Within r²SCAN, CsTlSiCl<sub>5</sub>Br (No. 44) (in the CsTlGeCl<sub>5</sub>Br lattice) is found to have a minimum optical phonon frequency ω<sub>min</sub> at the Γ point (imaginary modes negative) of 13.69 cm⁻¹. Within MACE-MPA-0 (machine-learned potential), CaCu<sub>2</sub>O<sub>3</sub> (calcium copper oxide) (No. 65) is found to have a minimum optical phonon frequency ω<sub>min</sub> at the Γ point (imaginary modes negative) of 22.35 cm⁻¹.